Simulation summary

VLaBa₂O₆ (No. 225)
functional: DFT-r2SCAN
K_0: 138 GPa

C₂₄H₂₄B₂O₆ (No. 2)
functional: r2SCAN+rVV10
45 component of the elastic stiffness tensor in Voigt notation: 6.6 GPa
46 component of the elastic stiffness tensor in Voigt notation: 6.4 GPa
56 component of the elastic stiffness tensor in Voigt notation: 1.9 GPa

C₁₄H₁₄O₃P₂S (No. 2)
functional: r2SCAN+rVV10
V/N: 10.2 Å^3/atom

C₁₆H₆F₁₀N₂ (No. 2)
functional: r2SCAN+rVV10
C 2p PDOS per atom integrated over occupied states: 2.4
normalized first moment of the occupied C 2p projected density of states about the VBM: -5.86 eV
H 1s PDOS per atom integrated over occupied states: 0.6
normalized first moment of the occupied H 1s projected density of states about the VBM: -4.84 eV
N 2p PDOS per atom integrated over occupied states: 3.5
normalized first moment of the occupied N 2p projected density of states about the VBM: -3.81 eV

TiAl₂Ca₃Si₃O₁₃F₂ (No. 2)
functional: DFT-r2SCAN
energy offset between the first and second valence bands: 0.01 eV

SrAgSF (P4/nmm)
functional: r2SCAN+SOC
valence-band spin splitting Δ_v: 0.00 meV
spin-splitting parameter α of the valence band: 0.00 eV Å
energy separation of the spin-split conduction bands: 0.00 meV
spin-splitting coefficient α_CB: 0.00 eV Å

Al₆AgLa₂Si₄ (No. 166)
functional: DFT-r2SCAN
real part of the relative permittivity at 633 nm: 7.0
imaginary part of the relative permittivity at 633 nm: 19

Na2Fe2NpO6 (Cm)
functional: r2SCAN+U
shortest Fe–O distance: 2.06 Å
shortest Np–O distance: 2.07 Å
shortest Na–O distance: 2.35 Å

AlSr₃Sb₃ (No. 64)
functional: r2SCAN+rVV10
V/N: 34.1 Å^3/atom

Ca₂SrBaS₄ (No. 74)
functional: r2SCAN+rVV10
44 component of the elastic stiffness tensor in Voigt notation: 27.8 GPa
55 component of the elastic stiffness tensor in Voigt notation: 26.9 GPa
66 component of the elastic stiffness tensor in Voigt notation: 51.7 GPa

TaZrMg (No. 67)
functional: DFT-r2SCAN
absolute value of the nuclear quadrupole coupling constant of zirconium: 26.6 MHz
Zr NQR frequency ν_NQR (highest line): 7.77 MHz
V_zz at the Ta nucleus: -14.2 ×10²¹ V/m²
electric field gradient asymmetry η at the tantalum nucleus: 0.99
absolute value of the nuclear quadrupole coupling constant of tantalum: 1085 MHz
Ta NQR frequency ν_NQR (highest line): 208 MHz

In2SiF6 (P-3m1)
functional: DFT-r2SCAN
formation energy per atom: -2.74 eV/atom

AlTi₂B₂ (No. 127)
functional: DFT-r2SCAN
reflectivity (450 nm): 53 %
reflectivity (550 nm): 51 %
reflectivity (633 nm): 52 %
reflectivity (650 nm): 53 %

UNiBaS₄ (No. 2)
functional: DFT-r2SCAN
Ni spin moment magnitude (with SOC): 1.08 μ_B
U spin moment magnitude (with SOC): 1.51 μ_B
net spin moment with SOC: 0.09 μB per formula unit

Ca₂NaRbCl₆ (No. 146)
functional: r2SCAN+rVV10
energy offset between the first and second valence bands: 0.00 eV

PuKCs₂O₅ (No. 71)
functional: r2SCAN+U
Pu 5f PDOS per atom integrated over occupied states: 4.8
normalized first moment of the occupied Pu 5f projected density of states about the VBM: -1.82 eV
O 2p PDOS per atom integrated over occupied states: 4.7
normalized first moment of the occupied O 2p projected density of states about the VBM: -1.93 eV

Sr3Mg7Zn2 (R-3m)
functional: DFT-r2SCAN
lightness in the CIE L*a*b* color space: 87
redness (a*): 1
colour coordinate b*: 6
C*_ab: 6

AlRhCoTi (No. 216)
functional: DFT-r2SCAN
real part of the relative permittivity at 633 nm: 16
imaginary part of the relative permittivity at 633 nm: 16

TaWSi (Pnma)
functional: DFT-r2SCAN
V_zz at the Si nucleus: 1.96 ×10²¹ V/m²
electric field gradient asymmetry η at the silicon nucleus: 0.82

Ca₃NF₃ (No. 221)
functional: r2SCAN+SOC
depth of the split-off band below the valence-band maximum: 0.001 eV
valence-band spin splitting Δ_v: 0.00 meV
spin-splitting parameter α of the valence band: 0.00 eV Å
energy separation of the spin-split conduction bands: 0.00 meV
spin-splitting coefficient α_CB: 0.00 eV Å

Y4InTe2 (Cmcm)
functional: r2SCAN+rVV10
Y 4d PDOS per atom integrated over occupied states: 2.1
normalized first moment of the occupied Y 4d projected density of states about E_F: -2.21 eV
In 5s PDOS per atom integrated over occupied states: 1.3
normalized first moment of the occupied In 5s projected density of states about E_F: -5.55 eV
In 5p PDOS per atom integrated over occupied states: 2.7
normalized first moment of the occupied In 5p projected density of states about E_F: -1.48 eV

AlTiZr₂ (No. 225)
functional: r2SCAN+SOC
spin magnetization: 0.38 T

Zn₇Ta₆ (No. 166)
functional: DFT-r2SCAN
lightness in the CIE L*a*b* color space: 78
redness (a*): 1
colour coordinate b*: 4
C*_ab: 4

HfAu4In (C2/m)
functional: DFT-r2SCAN
absolute value of the nuclear quadrupole coupling constant of indium: 154 MHz
In NQR frequency ν_NQR (highest line): 23.5 MHz